vdW-DF2 run on KCdN3O6 (R3), Sr substitutional on K, site fraction 1/4 finished: cell spin magnetic moment = 0.998 μ_B, max. atomic spin moment m_s = 0.085 μ_B
PBEsol run on Li3CeSb2 (P-3m1), (10-10) surface, 3.9 Å film finished: max. atomic spin moment m_s = 0.710 μ_B
r2SCAN run on Sc2Rh4Pt2B (I4/mmm), Cl substitutional on B, site fraction 1/4 finished: ΔE_sub = 4.76 eV
LDA run on Ru2Co (P-3m1), (0001) slab, 6.3 Å thick film finished: surface energy γ = 2.81 J m-2
PBEsol run on AlB3P4 (R3m), N substitutional on P (site 3 of 4), site fraction 1/16 finished: N(E) within ~0.4 eV of E_F = 0.054 states/eV per atom
HSE06@PBE run on SrBi2O6 (P-31m), (11-20) slab, 8.4 Å thick film finished: computed direct band gap = 2.304 eV
HSE06 run on SnS (P4/nmm), (100) slab, 10.4 Å thick film (remark: doubtful: it includes the strain energy of another functional's geometry) finished: surface energy γ = 0.16 J m-2
SevenNet-0 (machine-learned potential) run on Sr2Zr2Sb2OF2 (I4/mmm) (remark: without LO-TO splitting) finished: highest Γ-point phonon frequency = 279 cm⁻¹
optB88-vdW run on Sr2NiH5 (I4mm) (remark: doubtful: it includes the strain energy of another functional's geometry) finished: E_form = -0.61 eV per atom
r²SCAN+rVV10 run on Li2OsCl6 (R-3), sheet, 1 layer finished: average nearest-neighbor distance ⟨d_NN⟩ = 2.381 Å, height difference Δz between the highest and lowest atoms = 2.692 Å, unit-cell edge length a = 6.164 Å
r2SCAN run on Fe4PtPd (F-43m) finished: N(E) within ~0.4 eV of E_F = 0.484 states/eV per atom, spin polarization P close to the Fermi level = -50.00 %, shear modulus (VRH average) = 88.45 GPa, polycrystalline Young's modulus (Hill) = 229.2 GPa, elastic constant C11 = 266.0 GPa, elastic constant C12 = 147.3 GPa
PBEsol run on In2Ga2N3As (Cm), (010) slab, 6.8 Å thick film finished: surface energy γ = 0.62 J m-2